DFT results

PBEsol ΔSCF on r2SCAN+rVV10 geometries run on amorphous InGaZnO₄ surface with OH at an areal density of 6.9 nm⁻², Sn atom (in C4H12N2Sn; bonded to 2 N, and to 2 O of the surface) of the adsorbed product of the step O-H* + O-Sn(NMe2)3* → (O)2Sn(NMe2)2* + HNMe2 (earlier: Sn(NMe2)4 binds at O-H and loses NMe2 as HNMe2), areal coverage of 0.86 per square nanometer (remark: its lab check passed, but had no case like this; one small patch, and a learned potential made the glass; the surface is metastable, as it has a lower form; its calibration, in a metal, may not carry over; the product may have lower forms) finished: Sn 3d5/2 BE (vs. E_vac of the adsorbate-free surface, one-point calibration to experiment) = 490.68 eV
HSE06 ΔSCF on r2SCAN+rVV10 geometries run on GaAs(110) (clean surface), Sn atom (bonded to 3 N, and to As of the surface) of intact adsorbed Sn(NMe2)4, areal coverage of 0.74 per square nanometer (remark: its lab check passed, but had no case like this; partly dissociated, with a bond stretched by over 18%; its calibration, in a metal, may not carry over) finished: Sn 3d5/2 BE (vs. E_vac of the adsorbate-free surface, one-point calibration to experiment) = 491.13 eV
HSE06 ΔSCF on r2SCAN+rVV10 geometries run on α-cristobalite SiO2(101) with 2.4 OSiMe3 and 2.4 OH per nm², Sn atom (in a molecule with no bond to the surface; bonded to 4 N) of intact adsorbed Sn(NMe2)4, coverage 0.61 per nm² (remark: its lab check passed, but had no case like this; one of several forms of this termination; its calibration, in a metal, may not carry over; at best metastable, as a reacted form is lower) finished: Sn 3d5/2 BE (vs. E_vac of the adsorbate-free surface, one-point calibration to experiment) = 491.31 eV
r2SCAN ΔSCF on HSE06 geometries run on atomistic model 2 of the all-amorphous SiO₂-on-InGaZnO₄ stack, added Sn atom (bonded to 5 O at 1.98 to 2.28 Å and 1 F at 2.10 Å; 4.1 Å into the amorphous InGaZnO4 from the interface) at Sn on Ga's site with added F (charge 0; 5.0 Å into the amorphous InGaZnO4 from the interface) in a stack (remark: atoms' shifts narrowly missed their lab check; one small model of the interface) finished: XPS binding energy of Sn 3d5/2 from the valence-band edge of amorphous InGaZnO₄, with single-line calibration to experiment = 485.23 eV